Computed values

r2SCAN ΔSCF run on β-Ga₂O₃, Be_Ga-Ca_Ga complex, charge 0, on the Ga site with 4 O at 1.84 to 1.87 Å and the Ga site with 6 O at 1.94 to 2.08 Å, atom: Be with 4 O at 1.57 to 1.72 Å, part of the defect (remark: such values missed their lab check, which had only other elements; functionals differ on Be's initial-state shifts) finished: initial-state part of the Be 1s shift (relative to Be on Ga's site at charge -1) = 0.86 eV, final-state (screening) part of the Be 1s shift (relative to Be on Ga's site at charge -1) = 0.09 eV
r2SCAN ΔSCF run on GaN, Be_Ga-V_N complex, charge +2, atom: Be with 3 N at 1.69 to 1.70 Å, part of the defect (remark: such values missed their lab check, which had only other elements; functionals differ on Be's initial-state shifts) finished: initial-state part of the Be 1s shift (relative to Be on Ga's site at charge -1) = 1.02 eV, final-state (screening) part of the Be 1s shift (relative to Be on Ga's site at charge -1) = 0.26 eV